Mg9Se8I2 in R-3m / r2SCAN+rVV10 / net magnetization: 0.0 Bohr magnetons per atom
LiPbBiF8 in I-4 / r2SCAN, static, by perturbation theory / powder-averaged static SHG coefficient: 5.51 pm/V / max. static d_eff (all polarizations parallel): 7.53 pm/V
AuPt2Cs3Ge2 in Cmcm / r2SCAN+rVV10 / enthalpy of formation: -0.4 eV per atom
Sc2SrSe4 in P2/m / r2SCAN+rVV10 / enthalpy of formation: -2.1 eV per atom